oxygen-deficient monoclinic ZrO2 (P21/c) with La at a cation fraction of 12.5%, compensating vacancies at 3.12% of the oxygen positions and plane-by-plane dopant filling of contiguous cation planes normal to the polar cell's b axis, Zr28La4O62 supercell, cell shape and volume relaxed to zero stress; HSE (remark: not checked against measurements); shortest pseudocubic lattice parameter 5.226 Å; middle pseudocubic lattice parameter 5.227 Å; longest pseudocubic lattice parameter 5.361 Å
Be-doped monoclinic Hf0.5Zr0.5O2 (P21/c) with Be on 3.12% of cation sites and charge-compensating vacancies on 1.56% of O sites, zero external stress, random alloy modelled by one Zr16Hf15BeO63 SQS; r²SCAN+rVV10 (remark: not checked against measurements); shortest pseudocubic lattice parameter 5.104 Å; middle pseudocubic lattice parameter 5.198 Å; longest pseudocubic lattice parameter 5.287 Å
monoclinic P21/c ZrO2 co-doped with Lu (6.25%) and Ta (6.25%) on the cation sublattice, zero external stress, random alloy modelled by one Zr28Lu2Ta2O64 SQS; HSE (remark: not checked against measurements); shortest pseudocubic lattice parameter 5.151 Å; middle pseudocubic lattice parameter 5.197 Å; longest pseudocubic lattice parameter 5.325 Å
monoclinic (P21/c) ZrO2 with Zn on 9.38% of the cation sites and compensating vacancies on 4.69% of the O sites, stress-free, one quasi-random Zr29Zn3O61 cell; r²SCAN+rVV10 (remark: not checked against measurements); shortest pseudocubic lattice parameter 5.149 Å; middle pseudocubic lattice parameter 5.159 Å; longest pseudocubic lattice parameter 5.307 Å
In,Nb:HfO2, orthorhombic Pbcn, 12.5% In + 12.5% Nb on cation sites, zero external stress, random alloy modelled by one Hf24In4Nb4O64 SQS; r²SCAN+rVV10 (remark: not checked against measurements); shortest pseudocubic lattice parameter 4.886 Å; middle pseudocubic lattice parameter 5.197 Å; longest pseudocubic lattice parameter 5.725 Å
tetragonal (P42/nmc) ZrO2 with Y on 12.5% of the cation sites and compensating vacancies on 3.12% of the O sites, with the dopants filling adjacent cation planes in turn, normal to the polar phase's a axis, Zr28Y4O62 supercell, cell shape and volume relaxed to zero stress; DFT-LDA (remark: not checked against measurements); shortest pseudocubic lattice parameter 5.076 Å; middle pseudocubic lattice parameter 5.078 Å; longest pseudocubic lattice parameter 5.088 Å
t-phase ZrO2 (space group P42/nmc) with 3.12 cation% Sr and 6.25 cation% Ta, zero external stress, random alloy modelled by one Zr29Ta2SrO64 SQS; GGA-PBEsol (remark: not checked against measurements); shortest pseudocubic lattice parameter 5.076 Å; middle pseudocubic lattice parameter 5.091 Å; longest pseudocubic lattice parameter 5.186 Å
antipolar Pbca-Hf0.5Zr0.5O2 with 6.25% of the host cations replaced by gallium and 1.56% of the oxygen sites left vacant to compensate, epitaxially strained to the (111) plane of the polar phase at -3% biaxial strain, in its own lowest-energy orientation, single Hf15Zr15Ga2O63 SQS; GGA-PBEsol (remark: not checked against measurements); shortest pseudocubic lattice parameter 4.943 Å; middle pseudocubic lattice parameter 5.016 Å; longest pseudocubic lattice parameter 5.169 Å
antipolar orthorhombic (Pbca) HfO2, clamped to the polar phase's (101) plane at 0% biaxial strain, in its own lowest orientation; r²SCAN+rVV10 (remark: not checked against measurements); shortest pseudocubic lattice parameter 5.019 Å; middle pseudocubic lattice parameter 5.044 Å; longest pseudocubic lattice parameter 5.214 Å
antipolar Pbca-HfO2 with 6.25% of the host cations replaced by ytterbium and 1.56% of the oxygen sites left vacant to compensate, zero external stress, random alloy modelled by one Hf30Yb2O63 SQS; r²SCAN+rVV10 (remark: not checked against measurements); shortest pseudocubic lattice parameter 5.004 Å; middle pseudocubic lattice parameter 5.073 Å; longest pseudocubic lattice parameter 5.230 Å
germanium-doped ZrO2, antipolar orthorhombic phase (Pbca), dopant concentration 6.25% of cation sites, epitaxially strained to the (111) plane of the polar phase at +3% biaxial strain, in its own lowest-energy orientation, single Zr30Ge2O64 SQS; DFT-LDA (remark: not checked against measurements); shortest pseudocubic lattice parameter 5.054 Å; middle pseudocubic lattice parameter 5.131 Å; longest pseudocubic lattice parameter 5.207 Å
non-polar orthorhombic (Pbcn) HfO2 with uncompensated vacancies on 3.12% of the O sites, constrained to polar-phase (001) (ε_biaxial = 0%), own most stable orientation, Hf32O62 per cell; r²SCAN (remark: not checked against measurements); shortest pseudocubic lattice parameter 5.028 Å; middle pseudocubic lattice parameter 5.245 Å; longest pseudocubic lattice parameter 5.615 Å
monoclinic (P21/c) ZrO2 with Y on 6.25% of the cation sites and compensating vacancies on 1.56% of the O sites, clamped to the polar phase's (001) plane at +2% biaxial strain, in its own lowest orientation, one quasi-random Zr30Y2O63 cell; GGA-PBEsol (remark: not checked against measurements); shortest pseudocubic lattice parameter 5.167 Å; middle pseudocubic lattice parameter 5.174 Å; longest pseudocubic lattice parameter 5.371 Å
non-polar orthorhombic (Pbcn) HfO2 with Y on 6.25% of the cation sites and Nb on 6.25% of the cation sites, stress-free, one quasi-random Hf28Y2Nb2O64 cell; r²SCAN+rVV10 (remark: not checked against measurements); shortest pseudocubic lattice parameter 4.921 Å; middle pseudocubic lattice parameter 5.207 Å; longest pseudocubic lattice parameter 5.715 Å
Lu,Ta:HfO2, orthorhombic Pbcn, 3.12% Lu + 3.12% Ta on cation sites, zero external stress, random alloy modelled by one Hf30LuTaO64 SQS; GGA-PBEsol (remark: not checked against measurements); shortest pseudocubic lattice parameter 4.906 Å; middle pseudocubic lattice parameter 5.203 Å; longest pseudocubic lattice parameter 5.719 Å
non-polar orthorhombic HfO2 (space group Pbcn) doped with 9.38 cat.% Cd and charge-balanced by oxygen vacancies on 4.69% of oxygen sites, zero external stress, random alloy modelled by one Hf29Cd3O61 SQS; r²SCAN+rVV10 (remark: not checked against measurements); shortest pseudocubic lattice parameter 4.943 Å; middle pseudocubic lattice parameter 5.230 Å; longest pseudocubic lattice parameter 5.677 Å
La-doped monoclinic Hf0.5Zr0.5O2 (P21/c) with La on 6.25% of cation sites and charge-compensating vacancies on 1.56% of O sites, epitaxially strained to the (001) plane of the polar phase at -3% biaxial strain, in its own lowest-energy orientation, single Hf15Zr15La2O63 SQS; r²SCAN (remark: not checked against measurements); shortest pseudocubic lattice parameter 4.925 Å; middle pseudocubic lattice parameter 5.139 Å; longest pseudocubic lattice parameter 5.434 Å
P42/nmc-phase ZrO2 whose cation sites are 6.25% Gd and whose O sites are 1.56% vacant, the vacancies compensating the dopant, epitaxially strained to the (111) plane of the polar phase at +3% biaxial strain, in its own lowest-energy orientation, single Zr30Gd2O63 SQS; GGA-PBEsol (remark: not checked against measurements; the tetragonal cell is distorted, and is tetragonal only on average); shortest pseudocubic lattice parameter 5.144 Å; middle pseudocubic lattice parameter 5.150 Å; longest pseudocubic lattice parameter 5.257 Å
antipolar orthorhombic (Pbca) HfO2 with Si on 12.5% of the cation sites, with the dopants filling adjacent cation planes in turn, normal to the polar phase's b axis, stress-free, Hf28Si4O64 cell; r²SCAN (remark: not checked against measurements); shortest pseudocubic lattice parameter 4.951 Å; middle pseudocubic lattice parameter 5.073 Å; longest pseudocubic lattice parameter 5.181 Å
P42/nmc-phase HfO2 whose cation sites are 12.5% Lu and whose O sites are 3.12% vacant, the vacancies compensating the dopant, zero external stress, random alloy modelled by one Hf28Lu4O62 SQS; r²SCAN+rVV10 (remark: not checked against measurements); shortest pseudocubic lattice parameter 5.077 Å; middle pseudocubic lattice parameter 5.081 Å; longest pseudocubic lattice parameter 5.125 Å
monoclinic (P21/c) HfO2 with Y on 12.5% of the cation sites and compensating vacancies on 3.12% of the O sites, stress-free, one quasi-random Hf28Y4O62 cell; r²SCAN; shortest pseudocubic lattice parameter 5.162 Å; middle pseudocubic lattice parameter 5.202 Å; longest pseudocubic lattice parameter 5.322 Å
monoclinic (P21/c) ZrO2 with Sm on 6.25% of the cation sites and compensating vacancies on 1.56% of the O sites, stress-free, one quasi-random Zr30Sm2O63 cell; HSE (remark: not checked against measurements); shortest pseudocubic lattice parameter 5.191 Å; middle pseudocubic lattice parameter 5.211 Å; longest pseudocubic lattice parameter 5.355 Å
monoclinic (P21/c) Hf0.5Zr0.5O2 with S on 6.25% of the anion sites, zero external stress, random alloy modelled by one Hf16Zr16O60S4 SQS; r²SCAN (remark: not checked against measurements); shortest pseudocubic lattice parameter 5.187 Å; middle pseudocubic lattice parameter 5.242 Å; longest pseudocubic lattice parameter 5.301 Å
monoclinic Hf0.5Zr0.5O2 (P21/c) with uncompensated O vacancies on 1.56% of O sites, epitaxially strained to the (001) plane of the polar phase at 0% biaxial strain, in its own lowest-energy orientation, single Hf16Zr16O63 SQS; GGA-PBEsol (remark: not checked against measurements); shortest pseudocubic lattice parameter 5.034 Å; middle pseudocubic lattice parameter 5.241 Å; longest pseudocubic lattice parameter 5.260 Å
silicon-doped ZrO2, antipolar orthorhombic phase (Pbca), dopant concentration 6.25% of cation sites, epitaxially strained to the (111) plane of the polar phase at +2% biaxial strain, in its own lowest-energy orientation, single Zr30Si2O64 SQS; GGA-PBEsol (remark: not checked against measurements); shortest pseudocubic lattice parameter 5.074 Å; middle pseudocubic lattice parameter 5.100 Å; longest pseudocubic lattice parameter 5.262 Å
antipolar orthorhombic (Pbca) ZrO2 with Ti on 6.25% of the cation sites, clamped to the polar phase's (001) plane at +3% biaxial strain, in its own lowest orientation, one quasi-random Zr30Ti2O64 cell; r²SCAN (remark: not checked against measurements); shortest pseudocubic lattice parameter 4.900 Å; middle pseudocubic lattice parameter 5.204 Å; longest pseudocubic lattice parameter 5.446 Å
antipolar Pbca-Hf0.5Zr0.5O2 with 6.25% of the host cations replaced by gadolinium and 1.56% of the oxygen sites left vacant to compensate, epitaxially strained to the (111) plane of the polar phase at +1% biaxial strain, in its own lowest-energy orientation, single Hf15Zr15Gd2O63 SQS; r²SCAN+rVV10 (remark: not checked against measurements); shortest pseudocubic lattice parameter 5.059 Å; middle pseudocubic lattice parameter 5.115 Å; longest pseudocubic lattice parameter 5.276 Å
monoclinic P21/c HfO2 co-doped with Gd (12.5%) and Ta (12.5%) on the cation sublattice, zero external stress, random alloy modelled by one Hf24Gd4Ta4O64 SQS; r²SCAN+rVV10 (remark: not checked against measurements); shortest pseudocubic lattice parameter 5.112 Å; middle pseudocubic lattice parameter 5.227 Å; longest pseudocubic lattice parameter 5.264 Å
oxygen-deficient monoclinic ZrO2 (P21/c) with Al at a cation fraction of 6.25%, compensating vacancies at 1.56% of the oxygen positions and plane-by-plane dopant filling of contiguous cation planes normal to the polar cell's b axis, Zr30Al2O63 supercell, cell shape and volume relaxed to zero stress; HSE (remark: not checked against measurements); shortest pseudocubic lattice parameter 5.133 Å; middle pseudocubic lattice parameter 5.168 Å; longest pseudocubic lattice parameter 5.329 Å
ZrO2 (polar orthorhombic Pca2₁) doped with Ca on 3.12% of the cation sublattice and charge-balanced by vacancies on 1.56% of O sites, epitaxially strained to the (111) plane of the polar phase at -2% biaxial strain, in its own lowest-energy orientation, single Zr31CaO63 SQS; DFT-LDA (remark: not checked against measurements); shortest pseudocubic lattice parameter 4.990 Å; middle pseudocubic lattice parameter 5.021 Å; longest pseudocubic lattice parameter 5.171 Å
HfO2 (polar orthorhombic Pca2₁) doped with Ba on 3.12% of the cation sublattice and charge-balanced by vacancies on 1.56% of O sites, epitaxially strained to the (001) plane of the polar phase at -1% biaxial strain, in its own lowest-energy orientation, single Hf31BaO63 SQS; r²SCAN (remark: not checked against measurements); shortest pseudocubic lattice parameter 4.983 Å; middle pseudocubic lattice parameter 5.119 Å; longest pseudocubic lattice parameter 5.216 Å
t-phase HfO2 (space group P42/nmc) with 3.12 cation% Y and 3.12 cation% Ta, zero external stress, random alloy modelled by one Hf30YTaO64 SQS; DFT-LDA (remark: not checked against measurements); shortest pseudocubic lattice parameter 5.007 Å; middle pseudocubic lattice parameter 5.013 Å; longest pseudocubic lattice parameter 5.106 Å